Computed values

DFT-r2SCAN predicts that Sn_Sb in ScNa2SbTe4 (P2/m, monoclinic) (1 in every 4 substituted) has a substitution energy E_sub of -0.05 eV. HSE06+D3 predicts that SnHf2Se6 (C2/m, monoclinic) has an atomic volume of 26.2 Å^3/atom. DFT-PBEsol predicts that Cr_Co in fluorite-type cobalt disilicide (Fm-3m, cubic) (1 in every 8 substituted) has a substitution energy E_sub of 2.21 eV. DFT-HSE06 predicts that copper zinc germanium sulfide (C2, monoclinic) has a calculated band gap of 1.91 eV. In the lab, Cu2ZnGeS4 (orthorhombic, Pmn21) shows a band gap of 2.2 eV. DFT-r2SCAN predicts that CuCo8(001) surface (I4/mmm, tetragonal) (7.0 Å thick) has a net spin moment of 1.69 μB per atom. DFT-r2SCAN predicts that Ga_Co in ZnPtCoMn (F-43m, cubic) (1 in every 8 substituted) has an a-axis length of 5.993 angstrom, a ⟨dNN⟩ (dopant site, 8-fold coordination) of 2.657 angstrom and a change in average atomic volume of 1.268 %. DFT-PBEsol gives ZnPdLa4 (P4/mcc, tetragonal) a DOS near EF (about ±0.4 eV) of 1.339 states/eV per atom, a Hill shear modulus of 10.15 GPa, a Young's modulus E in the Hill approximation of 28.24 GPa, an elastic stiffness coefficient c11 of 67.57 GPa, an elastic stiffness coefficient c12 of 51.82 GPa and an elastic stiffness coefficient c13 of 34.32 GPa. DFT (LDA) predicts that Bi_Te in K2TeBr4I2 (I4/m, tetragonal) (1 in every 4 substituted) (remark: doubtful) has a net spin magnetization integrated over the cell of 0.019 Bohr magnetons and a maximum local spin moment of 0.002 Bohr magnetons. HLE17 predicts that rhombohedral antimony telluride (R-3m, rhombohedral) has a calculated maximum bandgap in the neighbourhood of the Fermi energy of 0.459 eV and a calculated energy separation between the highest filled and lowest empty states of 0.459 eV. In experiments on it, the band gap is 0.3 eV (rhombohedral). DFT-r2SCAN predicts that Nb3Se4(0001) surface (P63/m, hexagonal) (8.6 Å thick) has an avg. NN distance rNN of 2.550 angstrom, a vertical distance between the film's topmost and bottommost nuclei of 7.465 angstrom and a smallest interatomic separation of 2.447 angstrom. DFT (LDA) predicts that a (110)-cut slab of Mg3Sr4 (roughly 9 Å in thickness, outermost Mg sites occupied by Al) has an E_vac − EF of 1.74 eV. DFT-HSE06 predicts that V4ZrHf (F-43m, cubic) has a DOS near EF (about ±0.4 eV) of 1.509 states/eV per atom. DFT-PBEsol predicts that ZnCuHf4 (P4/mmm, tetragonal) has an elastic stiffness coefficient c33 of 155.5 GPa, an elastic stiffness coefficient c44 of 76.60 GPa, a Voigt-Reuss-Hill Poisson ratio ν_VRH of 0.310, a longitudinal sound speed in the polycrystalline material of 3.952 km/s, a transverse acoustic velocity vT in polycrystalline form of 2.074 km/s and a Debye characteristic temperature from elastic data of 261.1 K. SevenNet-l3i5 (machine-learned potential) predicts that V_Se[0] (site 3 of 3) in a sheet of Pt2Hf2S3Se5 (36-atom supercell, referenced to the pure elements) has a formation energy E_f of 0.79 eV. MS1 gives Al_Ti[0] in Al3Pd4Ti (R-3m, rhombohedral) (32-atom supercell, referenced to the pure elements) (remark: doubtful: it includes the strain energy of another functional's geometry) a formation energy E_f of -0.44 eV. DFT-r2SCAN gives Vac_V[0] in VTi2Hf2N5 (R-3m, rhombohedral) (40 atoms/cell) a DOS near EF (about ±0.4 eV) of 0.414 states/eV per atom. HSEsol+SOC gives a (100)-cut slab of In2Hf5 (~13 Å slab cut parallel to the {211} planes of the cubic parent structure) an E_vac − EF of 3.75 eV. DFT-r2SCAN predicts that MnCuCs2Cl6(100) surface (I4/mmm, tetragonal) (10.8 Å thick) has a net spin moment of 0.40 μB per atom. HSE12s predicts that the (100) surface of Ga2BN3 (Imm2) (4.4 Å film) (remark: doubtful: it includes the strain energy of another functional's geometry) has a surface energy per unit area of 1.78 J m-2. DFT-PBEsol gives V_Mo[0] (next to 1 Mo and 7 Ta) in Mo3Ta13 (Amm2, orthorhombic) (32-atom cell, Ta-rich growth conditions) a formation energy E_f of 3.03 eV. HSE06+D3(BJ) gives a sheet of RaGa2Br6 (R3) (2 layers) a calculated Eg (direct) of 4.377 eV. DFT-PBEsol gives NbRbCl6 (R-3m, rhombohedral) an atomic volume of 28.7 Å^3/atom. DFT-r2SCAN predicts that V_Si[0] (site 7 of 10) in SnSi10C (Pm, monoclinic) (48 atoms/cell) has a maximum atomic displacement in the host lattice of 0.496 angstrom. DFT (LDA) gives Sr2Cu2Zn (Immm) a DOS near EF (about ±0.2 eV) of 0.517 states/eV per atom.